Within HSE, Cd3In (#221) (remark: not checked against measurements; the lattice has imaginary phonons at 295 K in one or more functionals) is found to have a ballistic conductance per area (across the (001) plane) of 0.896 ×10¹⁵ S/m², a ballistic conductance per area (across the (110) plane) of 0.891 ×10¹⁵ S/m², a ballistic conductance per area (across the (111) plane) of 0.876 ×10¹⁵ S/m² and a ballistic conductance per area (mean over all planes) of 0.887 ×10¹⁵ S/m².

gaseous RuCl2⁻ (quartet, anion of: ruthenium dichloride) was studied in ωB97X-D3(BJ), where its Hirshfeld charge on the Ru atom equals -0.06 e, its Hirshfeld charge on each Cl atom equals -0.47 e, its Hirshfeld spin population on the Ru atom equals 2.74 and its Hirshfeld spin population on each Cl atom equals 0.13.

The (Zr_Si + O_i) complex in alpha-quartz silica (charge +2, spin 1, about C1 symmetry, nucleus: O with 1 O at 1.22 Å and 1 Si at 1.91 Å, 1.22 Å from the atom with the most spin) was studied in DD-PBE0 on HSE06 geometries, where its isotropic ¹⁷O hyperfine coupling a equals -56.0 MHz, its axial ¹⁷O hyperfine coupling b (A∥ = a + 2b) equals 34.3 MHz, its quadrupole coupling eQVzz/h of ¹⁷O equals -10.4 MHz and its net spin on the atom (in its Voronoi cell) equals 0.705 electrons.

Within rev-vdW-DF2//r²SCAN+rVV10, the ligand transfer F* + SiHCl(CH3)2 → Cl* + SiHF(CH3)2, which hands Cl to a top Zr atom (originally bonded to 6 F) on β-phase ZrF4(-111) (1.80 nm² cell) (remark: r2SCAN+rVV10 missed its lab check on barriers; the barrier may be largely the molecule's release from another site) is found to have an activation barrier (from the adsorbed state) of 0.94 eV, a transition-state energy (relative to the separated reactants) of 0.42 eV, a reverse barrier (from the adsorbed products) of 0.77 eV and an overall barrier (largest rise from any state to a later one, desorption included) of 0.94 eV.

A free-standing (110) slab, 1.05 nm thick, of ruthenium aluminide (#221) (5 atomic layers, with 7.9 F atoms/nm² adsorbed in an ordered layer on the top face) was studied in r²SCAN (remark: magnetic here, unlike the bulk, perhaps spuriously), where its relaxed interlayer spacing (layers 1 and 2 from the top) equals 2.092 Å, its relaxed interlayer spacing (layers 2 and 3 from the top) equals 2.099 Å and its relaxed interlayer spacing (layers 3 and 4 from the top) equals 2.111 Å.

the gas-phase ion-pair formation e⁻ + GeMe3(CH2Ph) → GeMe3⁺ + CH2Ph⁻ + e⁻ was studied in PBE0-D3(BJ)//ωB97X-D3(BJ) (remark: not checked against measurements), where its thermochemical threshold energy at 0 K equals 8.32 eV.

wurtzite GaN with Mg on 25% of the cation sites and Mo on 8.33% of the cation sites (stress-free, one quasi-random Ga32Mg12Mo4N48 cell) was studied in DFT-LDA (remark: not checked against measurements), where its lattice constant a equals 3.224 Å and its lattice constant c equals 5.172 Å.

Glide on (0001) with slip vector 1/3[1-100] in zirconium (#194) (under 3% tensile strain along the plane's normal, counting the work against that constant stress) was studied in r²SCAN (remark: not checked against measurements), where its unstable stacking fault energy (relaxed only along the normal) equals 335 mJ/m², its fraction of the slip at the energy's maximum (relaxed only along the normal) equals 0.7, its greatest restoring stress (relaxed only along the normal) equals 3.69 GPa and its fault energy after the whole slip (relaxed only along the normal) equals 264 mJ/m².

V_O at the 180° domain wall parallel to (010) in the polar orthorhombic Pca2₁ phase of HfO2 (with the tetragonal pattern reversed and the polar layers in register, which is locally Pbca, charge +2, defect at (0.25, 0.75, 0.25) of the non-polar parent's cell, 3-fold O site, one defect per 106 Å² of wall) was studied in HSE06 on r²SCAN+rVV10 geometries (remark: not checked against measurements; uncorrected for its images' field, which can attract the wall), where its binding energy to the wall (positive if they attract) equals -0.003 eV and its size of its energy difference between the two domains equals 0.002 eV.

an isolated neutral P–Lu atom pair (lowest electronic state found, head-on collision, by centre-of-mass energy) was studied in scalar-relativistic CCSD(T) (remark: not checked against measurements), where its distance of closest approach (at 1 eV) equals 1.821 Å, its distance of closest approach (at 3 eV) equals 1.736 Å, its distance of closest approach (at 10 eV) equals 1.555 Å, its distance of closest approach (at 100 eV) equals 1.042 Å, its distance of closest approach (at 300 eV) equals 0.799 Å and its distance of closest approach (at 1000 eV) equals 0.566 Å.

Within scalar-relativistic PBE0, an isolated neutral Te–I atom pair (lowest electronic state found, head-on collision, by centre-of-mass energy) (remark: not checked against measurements) is found to have a distance of closest approach (at 1000 eV) of 0.747 Å and a distance of closest approach (at 3000 eV) of 0.536 Å.

the gas-phase dissociative ionization e⁻ + MoO2ClBr → MoO2Cl⁺ + Br + 2 e⁻ was studied in CCSD(T)//ωB97X-D3(BJ) (remark: not checked against measurements; some of this molecule's thresholds have a large triples correction), where its thermochemical threshold energy at 0 K equals 12.86 eV.

Within PBE0-D3(BJ)/SMD//B3LYP-D4 with no outer waters and a literature proton hydration energy, the aqueous equilibrium [TaCl(OH)4(H2O)] + Cl⁻ + H⁺ ⇌ [TaCl2(OH)3(H2O)] + H2O (remark: not checked against measurements, and ωB97M-V/SMD's mean absolute error on binding constants is 8.1 log units) is found to have a log10 of the equilibrium constant at 25 °C of 5.8.

heavily C-doped Si3Ge (P-4m2) with 3.12% substitution on the Ge sublattice (3.8×10²⁰ cm⁻³) (ordered alloy, periodic array of neutral dopants, at the undoped r2SCAN lattice, no spin-orbit coupling) was studied in TASK on r²SCAN geometries (remark: not checked against measurements), where its energy of the conduction valley at 0.33 of the way from Γ to Z relative to the band edge (undoped host) equals 0.254 eV and its change on doping in the energy of the conduction valley at 0.33 of the way from Γ to Z relative to the band edge equals -0.004 eV.

Within r²SCAN+rVV10//rev-vdW-DF2, MoOI4 bound to the silicon-terminated (10-11) face of hexagonal-phase MoSi2 (remark: the same calculation in rev-vdW-DF2 missed its lab check on binding energies) is found to have a harmonic free energy of adsorption at 10 Pa (200 °C) of -2.87 eV, a harmonic free energy of adsorption at 10 Pa (300 °C) of -2.57 eV and a harmonic free energy of adsorption at 10 Pa (400 °C) of -2.27 eV.

The B_i defect in zinc-blende Si0.5Ge0.5 (#216) (an ordered alloy, net spin 1 μB at charge 0 and 0 μB at charge -1, in a metastable form at charge 0) was studied in HSE (remark: one charge is never the lowest (negative U)), where its mass-weighted displacement ΔQ between the charge states (0/-1) equals 4.32 amu^½ Å and its largest displacement of an atom between the charge states (0/-1) equals 0.45 Å.

Within PBEsol ΔSCF on HSE06 geometries, an O atom (bonded to 1 H at 1.07 Å and 3 Ga at 1.92 to 2.09 Å; bonded to the added H; 3.7 Å into the β-Ga2O3 from the interface) at an O vacancy with added H (charge +3; 4.6 Å into the β-Ga2O3 from the interface) in a stack of a-Al2O3/β-Ga2O3(-201) (remark: atoms' shifts narrowly missed their lab check; one small model of the interface; the glass has partly ordered; includes a wider rearrangement of the stack; atoms move off their sites; the passivant doesn't stay bonded at the defect) is found to have a core-level O 1s binding-energy shift (relative to the mean line inside the β-Ga2O3 without the defect) of 2.29 eV, an initial-state part of the O 1s shift (relative to the mean line inside the β-Ga2O3 without the defect) of 1.89 eV and a final-state (screening) part of the O 1s shift (relative to the mean line inside the β-Ga2O3 without the defect) of 0.40 eV.

Within harmonic transition-state theory on rev-vdW-DF2, scission of surface-bound Rh(CH3)Cl2 into surface-bound RhCl2 and CH3 on Rh(111) (remark: this method missed its lab check on barriers) is found to have a log10 of the forward rate constant in s⁻¹ (200 °C) of 9.2, a log10 of the forward rate constant in s⁻¹ (300 °C) of 9.7, a log10 of the forward rate constant in s⁻¹ (400 °C) of 10.0 and a log10 of the backward rate constant in s⁻¹ (300 °C, per site at unit coverages) of 8.2.

An H atom (neighbours Zn at 1.60 Å (which has 4 O); nearest O at 2.52 and 2.56 Å) with the most spin in its sphere at interstitial H (charge 0; as H on metal; nearest metals Zn at 1.6 Å, Ga at 2.5 Å, Zn at 2.8 Å, Ga at 3.0 Å and In at 3.2 Å) in amorphous multicomponent oxide with In, Ga and Zn cations in a mole ratio of 1:3:2 was studied in HSE06 on r²SCAN geometries (remark: a learned potential made the glass; the structure isn't a minimum in HSE06; this form is never the stable one in HSE06), where its isotropic ¹H hyperfine coupling equals 918 MHz, its principal ¹H hyperfine value (smallest in size) equals 917 MHz, its principal ¹H hyperfine value (middle in size) equals 918 MHz and its principal ¹H hyperfine value (largest in size) equals 920 MHz.

a single titanium atom substituted into the iridium lattice 3.8 Å beneath the (100) face was studied in r²SCAN+rVV10 on rescaled rev-vdW-DF2 geometries (remark: the same calculation in rev-vdW-DF2 missed its lab check on pure metals; the real surface reconstructs, unlike this one), where its substitution energy (Ti taken from solid Ti, Ir returned to solid Ir) equals -2.59 eV.

The B_i defect in boron nitride (#216) (charge +2, spin 1/2, about C3v symmetry, nucleus: B with 4 N at 1.55 to 1.59 Å, 2.48 Å from the atom with the most spin) was studied in HSE (remark: this charge is never the stable one), where its quadrupole coupling eQVzz/h of ¹¹B equals -0.43 MHz, its field-gradient asymmetry η equals 0.00, its net spin on the atom (in its Voronoi cell) equals 0.017 electrons, its net s spin on the atom (in its PAW sphere) equals 0.003 electrons and its net p spin on the atom (in its PAW sphere) equals -0.003 electrons.

An O atom (bonded to 4 Al at 1.90 to 2.06 Å; 3.7 Å into the amorphous Al2O3 from the electrode's outer plane) in a stack of Mo(110)/a-Al2O3/Mo(110) was studied in PBEsol ΔSCF on r²SCAN geometries (remark: atoms' shifts narrowly missed their lab check; one small model of the interface; the stack has a lower, rebuilt form; the shift's zero is unsure by a few tenths of an eV), where its core-level O 1s binding-energy shift (relative to the mean line 3 to 5.5 Å from the metal in the amorphous Al2O3) equals 0.27 eV, its initial-state part of the O 1s shift (relative to the mean line 3 to 5.5 Å from the metal in the amorphous Al2O3) equals 0.55 eV and its final-state (screening) part of the O 1s shift (relative to the mean line 3 to 5.5 Å from the metal in the amorphous Al2O3) equals -0.28 eV.

An O atom (bonded to 2 In and 2 Ga at 1.91 to 2.19 Å) in non-crystalline In-Ga oxide of metal composition In:Ga = 2:1 (defect-free, quenched sample 1) was studied in LAK on r²SCAN geometries (remark: such values missed their lab check; a learned potential made the glass), where its quadrupole coupling C_Q of ¹⁷O equals 3.19 MHz.

The reaction 2 N (adatoms) → N2(g) (desorption of a group V dimer) at two adatoms in neighbouring hollows (bare N and bare N) on clean GaN(0001) with N adatoms, strained by +3.0% in its plane (not counting the cost of moving one adatom there from the 2×2 pattern, 1.11 nm² cell) was studied in HSE06-D3(BJ)//r²SCAN+rVV10 (remark: not checked against measurements; the surface rearranged as it relaxed), where its reaction energy (to the separated products) equals 0.00 eV.